Simulation summary

r2SCAN gives the (001) surface of CdSb (Pbca, orthorhombic) (thickness t = 8.7 Å) an E_vac − E_CBM of 3.68 eV.

MACE-MPA-0 (machine-learned potential) gives Na2BiSbSe4 (Imma) a modulus of rigidity (Hill average) of 18.92 GPa, an isotropic Young's modulus in the Voigt–Reuss–Hill (VRH) scheme of 48.00 GPa, an ω_max(Γ) of the simulation cell of 180.8 cm^-1 and a ΔE_mix vs. Fd-3m NaBiSe₂ and Fd-3m NaSbSe₂ of -2.007 meV/atom.